Calculated properties

When TiN (Fm-3m) is measured, the formation enthalpy is -338 kJ/mol (cubic, 298 K). Calculations on rock-salt TiN in Fm-3m with DFT-PBE yield an energy of formation of -1.8 eV per atom.